Simulation summary

clean Mo(110) surface, H2O adsorbed on a full inhibitor layer of 3-hexyne (bound by hexyne → C6H9* + ½ H2; 3.3 per nm²), 1.54 nm² of surface per supercell by r2SCAN+rVV10 → change in the cell's dipole moment on adsorption (positive if its positive end points outward) -0.02 e Å, change in work function on adsorption 0.02 eV, zero-point correction to the adsorption energy 0.09 eV, harmonic entropy of adsorption (250 °C, 1 bar) -158 J/(mol K)
amorphous In-Ga-Zn oxide (In:Ga:Zn = 1:1:2), Zn atom (bonded to 4 O; 3.59 Å from the defect) at an O vacancy (charge 0; the missing O was bonded to 1 In and 3 Zn; nearest metals In at 1.6 Å, Zn at 1.8 Å, Zn at 2.3 Å, Zn at 2.4 Å and Ga at 3.6 Å) by r2SCAN (remark: not checked against measurements; a learned potential made the glass; with the core hole its sign may differ) → initial-state Zn 1s binding-energy shift (relative to its element's mean in the defect-free film) 0.34 eV, initial-state Zn 1s binding-energy shift (relative to the same atom without the defect) 0.10 eV
pristine Ru(0001) compared to a-TiO2 with a surface OH density of 4.1 per nm², initial uptake of (ethylcyclopentadienyl)(pyrrolyl)ruthenium with no inhibitor, p_precursor = 10 Pa by transition-state theory on r2SCAN+rVV10 (no better than guessing on published processes) (remark: this method missed its lab check on sticking probabilities; first steps on ideal surfaces, not a film's selectivity; one patch of a glass that a learned potential made; this approach missed its lab check on selectivity; uptake on Ru(0001) may be too high) → log10 of the uptake rate on Ru(0001) over that on TiO2 (150 °C) 0.0, log10 of the uptake rate on Ru(0001) over that on TiO2 (250 °C) 0.2, log10 of the uptake rate on Ru(0001) over that on TiO2 (350 °C) 0.8
gas-phase ion-pair formation e⁻ + BMe2Cl → BMeCl⁺ + CH3⁻ + e⁻ by CCSD(T)//ωB97X-D3(BJ) (remark: not checked against measurements) → thermochemical threshold energy at 0 K 11.08 eV
amorphous indium gallium zinc oxide with an atomic ratio of In:Ga:Zn = 2:1:2, O atom (neighbours Zn at 2.03 Å (which has 4 O), In at 2.09 Å (5 O), In at 2.12 Å (5 O), In at 2.34 Å (6 O); 2.43 Å from the defect) at an O vacancy (charge +2; the missing O was bonded to 2 In and 2 Zn; nearest metals In at 2.4 Å, Zn at 2.7 Å, In at 2.8 Å, Zn at 3.2 Å and In at 3.6 Å), 1 eV line broadening, absolute energy scale set by the measured peak of ZnO by LAK with a full core hole on r2SCAN geometries (remark: not checked against measurements; a learned potential made the glass; includes a lasting rearrangement of the glass) → peak cross-section of the O K-edge absorption (1st of 2 peaks) 1.02 Mb, peak cross-section of the O K-edge absorption (2nd of 2 peaks) 0.76 Mb
calcium and hafnium co-doped GaN, rocksalt phase, at 25% and 25% of the cation sites, respectively, zero stress, one Ga24Ca12Hf12N48 special quasirandom structure (SQS) by r2SCAN+rVV10 → effective coordination number of N 4.4, mean bond length of N 2.134 Å
amorphous Ga-Zn oxide (Ga:Zn = 2:1), O atom (bonded to 2 Ga and 1 Zn; 2.47 Å from the defect) at an O vacancy holding two H (charge +2; as one H on metal and a hydroxyl; the missing O was bonded to 3 Ga; nearest metals Ga at 1.6 Å, Ga at 2.0 Å, Ga at 2.7 Å, Ga at 3.4 Å and Ga at 3.4 Å) by r2SCAN (remark: such values missed their lab check; a learned potential made the glass; includes a lasting rearrangement of the glass) → quadrupole coupling C_Q of ¹⁷O 5.85 MHz, field-gradient asymmetry η 0.45
4H-SiC, fluorine–vacancy complex (F_i–V_Si), 4H polytype, charge 0, spin 3/2, on the hexagonal site of Si, about Cs symmetry, nucleus: Si with 4 C at 1.84 to 1.89 Å, 1.84 Å from the atom with the most spin, mean of 5 alike by HSE06 (remark: a state with opposed spins is lower; not HSE06's ground state) → net spin on the atom (in its Voronoi cell) 0.009 electrons, net s spin on the atom (in its PAW sphere) -0.004 electrons, net p spin on the atom (in its PAW sphere) -0.009 electrons, net d spin on the atom (in its PAW sphere) 0.012 electrons
MoOBr* on Si-terminated Mo3Si(110) by detailed balance with unit sticking on r2SCAN+rVV10//rev-vdW-DF2 (remark: the same calculation in rev-vdW-DF2 missed its lab check on binding energies) → log10 of the desorption rate constant in s⁻¹ (200 °C) -35.5, log10 of the desorption rate constant in s⁻¹ (300 °C) -26.1, log10 of the desorption rate constant in s⁻¹ (400 °C) -19.5
conversion of SiF3(NHSiH3) and NH2OH to SiF3(ONH2) and SiH3(NH2) in an aqueous medium, 1 M undissociated species in pure water, implicit solvent only by DLPNO-CCSD(T)/CBS//B3LYP-D4 plus ωB97M-V/SMD solvation (remark: checked against only a few measurements) → Gibbs energy of reaction at 25 °C -13.8 kJ/mol
CuAu-ordered GaAlAs2 in P-4m2, Mo on Al's site, an ordered alloy by r2SCAN with HSE06 band edges (remark: less sure for a partly filled d or f shell) → transition level above valence band (+1/0) 1.03 eV, transition level below conduction band (+1/0) 0.82 eV, transition level above valence band (0/-1) 1.56 eV, transition level below conduction band (0/-1) 0.29 eV
zinc-blende Si0.5Ge0.5, vanadium interstitial defect, atomically ordered alloy, net magnetization 2 μB/cell (q = +1), 1 μB/cell (q = 0), metastable structure at q = +1 by DD-r2SCAN (remark: the spin is unsure) → transition level above valence band (+1/0) 0.80 eV, transition level below conduction band (+1/0) 0.30 eV